Si(100)-(2×1), with one H on each dimer atom, band of the C-C stretch of CH3 bonded to C (mixed with the wag of CH2 bonded to C and Si; one mode per cell) at the reacting site after the step Si-H* + Si(nPr)(OMe)3 → Si-Si(nPr)(OMe)2* + MeOH, 1.2 nm² cell by DFT-PBEsol (remark: not checked against measurements; the product may have lower forms) → I$_{IR}$ per cell (E ⊥ surface) 0.3 km/mol
α-cristobalite SiO$_{2}$(101) slab bearing 4.9 single silanols (≡Si-OH) per square nanometer of surface, band of the Si-O stretch of OH bonded to Si (mixed with the motion of the slab's own bonds; 2 modes per cell) at the reacting site after the step O-HfCl3* + tBuOH → O-HfCl2(OtBu)* + HCl (earlier: HfCl4 binds at O-H and loses Cl as HCl), 1.6 nm² cell by rev-vdW-DF2 (remark: not checked against measurements; the product may have lower forms) → I$_{IR}$ per cell (E ⊥ surface) 53 km/mol
NH$_{2}$/NH-terminated β-Si$_{3}$N$_{4}$(0001) (6.0 NH$_{2}$ nm⁻², 6.0 NH nm⁻²), band of the symmetric N-H stretch of NH2 bonded to Hf (one mode per cell) at the reacting site before the step N-Hf(NH2)(NEtMe)2* + NH3 → N-Hf(NH2)2(NEtMe)* + HNEtMe (earlier: Hf(NEtMe)4 binds at N-H and loses NEtMe as HNEtMe, then NH3 replaces the grafted group's NEtMe with NH2, releasing HNEtMe), 1.5 nm² cell by DFT-PBEsol (remark: not checked against measurements; rough, from few k-points) → IR band intensity per simulation cell (sum over both field directions parallel to the surface) 4.5 km/mol
hydroxylated m-HfO$_{2}$($\bar{1}$11) (2.3 terminal OH and 2.3 μ-OH per nm²), band of the bend of CH bonded to two C and Ru (the 2nd highest in wavenumber of 6 such; one mode per cell) at the reacting site after the step O-H* + RuCp2 → O-Ru(C5H5)* + CpH, 1.3 nm² cell by r2SCAN+rVV10 (remark: not checked against measurements; the product may have lower forms) → I$_{IR}$ per cell (E ⊥ surface) 0.0 km/mol